Computed values

Q: What does ωB97M(2)//PBE0-D3(BJ) give for the gas-phase reaction Ga(nacnac)3 → Ga(nacnac)2 + nacnac (nacnac: N,N'-dimethyl-2,4-pentanediiminato) (remark: not checked against measurements; the program warned about an electronic state)?
A: The bond-breaking enthalpy at 298 K is 336.4 kJ mol⁻¹.

Q: What does r2SCAN-D4//PBE0-D3(BJ) give for the gas-phase reaction SnMe3(GeH3) → SnMe3 + GeH3?
A: The bond-breaking enthalpy at 298 K is 254.9 kJ mol⁻¹.

Q: What does r2SCAN-D4//PBE0-D3(BJ) give for the gas-phase reaction Al(CF3)3 → Al(CF3)2 + CF3 (remark: not checked against measurements)?
A: The bond-breaking enthalpy at 298 K is 281.1 kJ mol⁻¹.

Task: estimate the ωB97M(2)//PBE0-D3(BJ) result for the gas-phase reaction MoCl(OiPr)4 → Mo(OiPr)4 + Cl (remark: a ground state's spin is unsure).
Answer: bond-breaking enthalpy at 298 K 345.0 kJ mol⁻¹

Q: What does CCSD(T)//PBE0-D3(BJ) give for the gas-phase reaction WCl4(NMe2)2 → WCl3(NMe2)2 + Cl?
A: The bond-breaking enthalpy at 298 K is 254.4 kJ mol⁻¹.

Q: What does PBE0-D3(BJ) give for the gas-phase reaction BH2(OEt) → BH(OEt) + H (remark: not checked against measurements)?
A: The bond-breaking enthalpy at 298 K is 417.3 kJ mol⁻¹ and the reaction entropy ΔS_r (298 K, 1 bar) is 119 J/(mol K).

Q: What does CCSD(T)//PBE0-D3(BJ) give for the gas-phase reaction Ru(vtms)(CO)4 → Ru(vtms)(CO)3 + CO (vtms: vinyltrimethylsilane)?
A: The bond-breaking enthalpy at 298 K is 118.2 kJ mol⁻¹.

Q: What does ωB97M-V//PBE0-D3(BJ) give for the gas-phase reaction Y(SH)3 → Y(SH)2 + SH (remark: not checked against measurements)?
A: The bond-breaking enthalpy at 298 K is 402.5 kJ mol⁻¹, the free energy change ΔG for the reaction at 298 K, 1 bar is 357 kJ mol⁻¹, the free energy change ΔG for the reaction at 500 K, 1 bar is 326 kJ mol⁻¹ and the free energy change ΔG for the reaction at 700 K, 1 bar is 296 kJ mol⁻¹.